Computed values

tetragonal Nb7Ge [No. 139] by PET-OMat-S (machine-learned potential) → bulk modulus B_0 156 GPa
cubic Co2O3 [No. 206] by PBEsol → bulk modulus B_0 260 GPa